Computed values

formula & case & theory & remark & result \\
\hline
aqueous equilibrium [ZrCl(OH)(H2O)6]²⁺ + Cl⁻ + H⁺ ⇌ [ZrCl2(H2O)6]²⁺ + H2O & - & ωB97M-V/SMD//B3LYP-D4 with 12 explicit outer waters & not checked against measurements, and ωB97M-V/SMD's mean absolute error on binding constants is 1.8 log units & logarithm of the equilibrium constant (log_10 K) at 25 °C -3.6; ΔrG° at 25 °C 20.7 kJ/mol \\
amorphous In-Ga-Zn-O (In:Ga:Zn = 1:1:2) & Zn atom (bonded to 4 O; 3.19 Å from the defect) at interstitial H (charge -1; as H on metal; nearest metals Ga at 1.6 Å, Ga at 2.4 Å, In at 2.4 Å, Zn at 2.5 Å and Zn at 3.2 Å) & r²SCAN & not checked against measurements; a learned potential made the glass; usually not the lowest form at this charge; without the cell's charged background, about 0.2 eV higher per unit of positive charge; with the core hole its sign may differ & Zn 1s BE shift (initial state only) vs. mean Zn BE of the defect-free film 0.05 eV; ΔEB(Zn 1s, initial state) with respect to the same site in the defect-free cell 0.13 eV \\
single Ni atom adsorbed on Al(111) & - & transition-state theory on RPBE with r2SCAN+rVV10's prefactor & the same calculation in r2SCAN+rVV10 missed its lab check on barriers; the prefactor is assumed, and may be tenfold off & kex per path, adatom ↔ surface atom (T = 25 °C) 1.5e+08 s⁻¹; kex per path, adatom ↔ surface atom (T = 100 °C) 1.1e+09 s⁻¹; kex per path, adatom ↔ surface atom (T = 250 °C) 1.1e+10 s⁻¹; kex per path, adatom ↔ surface atom (T = 400 °C) 3.7e+10 s⁻¹ \\
otherwise H-terminated Si(001)-(2×1) with rebonded SB steps & reaction Si2H6(g) → Si2H5* + H* (dissociative adsorption; Si2H5 goes to the Ge atom and H to the Si atom) at two neighbouring rebonded atoms at a step's foot (bare Si and bare Ge), 4.73 nm² surface cell & r2SCAN+rVV10 & this method missed its lab check on barriers & activation energy from the adsorbed state 0.08 eV; ETS relative to separated reactants -0.44 eV; reverse activation energy 2.00 eV; ΔE‡_overall, largest rise from any state to a subsequent one 0.08 eV \\
reaction NbI5(g) + 2 SiCl4(g) + 13/2 H2(g) → NbSi2(s) + 8 HCl(g) + 5 HI(g) & - & r2SCAN+rVV10//rev-vdW-DF2 & this method missed its lab check, putting depositions too far uphill & ΔE_elec of reaction 8.13 eV; ΔrG at 200 °C, pi = 1 bar for every gas 5.30 eV; ΔrG at 300 °C, pi = 1 bar for every gas 4.74 eV; ΔrG at 400 °C, pi = 1 bar for every gas 4.18 eV \\
an O vacancy with added 2 F near the interface of amorphous Al2O3 on amorphous InGaZn4O7 & 0.7 Å into the amorphous Al2O3 from interface 1 & HISS & one site in one model; shallow levels aren't counted & thermodynamically stable charge state for all Fermi levels in the gap of amorphous InGaZn4O7 0.00 e \\
Mo(CH3C(CH2)(CH3)N)* on Si-terminated Mo5Si3(110) & - & RPBE//rev-vdW-DF2 & the same calculation in rev-vdW-DF2 missed its lab check & formation energy referenced to solid Mo and gas-phase CH4, NH3 and H2 4.94 eV \\
beta-Si3N4 (0001) surface bearing 6.0 NH2 and 6.0 NH per nm² & etch step (*N)2(*NH)Si(NH2) + HF(g) → (*N)(*NH)SiF(NH2) + *NH (HF breaking the Si-N back bond (to *N)), 1.50 nm² surface cell & HSE06-D3(BJ)//r2SCAN+rVV10 & r2SCAN+rVV10 missed its lab check on barriers; a higher saddle may lie on the way & activation energy from the adsorbed state 2.03 eV; transition state energy with respect to the separated reactants 1.31 eV \\